methylated amorphous SiO2 (a model of SiOCH), with 2.8 Si-CH3 and 1.4 OH per nm², carrying the product of O-H* + Mo(C6H6)2 → O-Mo(C6H6)(C6H6·H)*, H2 adsorbed, 1.45 nm² cell, gas at 10 Pa by transition-state theory on optB88-vdW//r2SCAN+rVV10 (remark: not checked against measurements; one patch of a glass that a learned potential made; the slab may have a lower form) => log10 θ_eq of the intact molecule at 250 °C, neglecting reactions -7.4